When a surface Ga atom (bonded to 3 O, and to N of the adsorbate; 1.8 Å below the adsorbate-free surface's top heavy atom) beside reacted Ta(NMe2)5 (split into C8H24N4Ta (on Ga and O) and C2H6N (on Ga)) on pristine surface of amorphous InGaZnO4 (adsorbate coverage of 0.86 per nm²) is calculated with PBEsol ΔSCF on r²SCAN+rVV10 geometries (remark: its lab check passed, but had no case like this; one small patch, and a learned potential made the glass; other products may be lower), the Ga 2p3/2 core-level shift with respect to the substrate line is -0.28 eV.